| Crystal | Case | Method | Remark | Result |
|---|---|---|---|---|
| baddeleyite (zirconium dioxide) | Ca–Si defect pair (Ca_Zr–Si_Zr), charge -1, spin 1/2, about C1 symmetry, nucleus: O with 3 Zr at 2.03 to 2.14 Å, 2.73 Å from the atom with the most spin | r2SCAN on HSE06 geometries | this charge is never the stable one; in a test radical the isotropic part was over 25% off the all-electron value | Fermi contact hyperfine coupling a_iso of ¹⁷O -8.00 MHz; ¹⁷O dipolar hyperfine coupling T (A∥ = a_iso + 2T) -6.05 MHz |
| α-aluminum oxide | Ca–Cl defect pair (Ca_Al–Cl_O), charge +2, spin 1, about C1 symmetry, nucleus: O with 4 Al at 1.88 to 2.11 Å and 1 O at 2.13 Å, 7.16 Å from the atom with the most spin | HSE06 | - | Fermi contact hyperfine coupling a_iso of ¹⁷O -29.2 MHz; ¹⁷O dipolar hyperfine coupling T (A∥ = a_iso + 2T) -38.9 MHz; ¹⁷O nuclear quadrupole coupling e²Qq/h -8.30 MHz; EFG asymmetry (V_xx − V_yy)/V_zz 0.42; N↑ − N↓ in the atom's Voronoi cell 0.473 electrons; s contribution to the site's PAW-sphere spin magnetisation 0.011 electrons |